Task: estimate the r2SCAN+rVV10 result for the band of the umbrella of CH3 bonded to Si (3 modes per cell) at the reacting site before the step O-SiMe3* + AlMe2(OiPr) → O-AlMe(OiPr)* + SiMe4 (earlier: SiMe3(NMe2) binds at O-H and loses NMe2 as HNMe2) on α-cristobalite SiO2(101) surface with 4.9 single silanol groups per nm² (1.6 nm² cell) (remark: such values missed their lab check in r2SCAN+rVV10).
Answer: min. harmonic freq. in the band 1268 cm⁻¹ and harmonic wavenumber of the highest mode in the band 1279 cm⁻¹

Q: What does rev-vdW-DF2 give for the reaction 2 MoOCl4(g) + 2/3 Si3H8(g) → MoSi2(s) + MoO2Cl2(g) + 3 Cl2(g) + 8/3 H2(g) (remark: this method missed its lab check, putting depositions too far uphill)?
A: The electronic energy of reaction is 4.33 eV, the thermodynamic driving force as ΔG of reaction at 200 °C, each gas at 1 bar is 2.04 eV, the thermodynamic driving force as ΔG of reaction at 300 °C, each gas at 1 bar is 1.61 eV and the thermodynamic driving force as ΔG of reaction at 400 °C, each gas at 1 bar is 1.17 eV.

Q: What does r2SCAN+rVV10//rev-vdW-DF2 give for the H abstraction step Rh(N,N′-dimethylacetamidinate)(CO)2* → Rh(CH3NC(CH3)NCH2)(CO)2* + H* on rhodium(111) at a CO precoverage of 7.6 nm⁻² (1.57 nm² cell, Me-amd: N,N'-dimethylacetamidinate) (remark: the same calculation in rev-vdW-DF2 missed its lab check on clean surfaces' barriers; any barrier to entering the layer is left out; the slab's lower magnetic state isn't used)?
A: The apparent activation barrier, referenced to the gas-phase reactant is -2.82 eV.

Q: What does DFT-r2SCAN give for (100) cleavage through a layer of substitutional Ga on Mo sites in cubic molybdenum (Mo) (space group Im-3m) (2.52 Ga per nm² or 1 per 4 primitive cells of the plane, neutral cell, cut between atomic planes 1.58 Å apart, with Ga on the relaxed surface after cleaving) (remark: r2SCAN probably overstates the clean faces' magnetism)?
A: The vacuum work function (of the face with Ga) is 3.78 eV.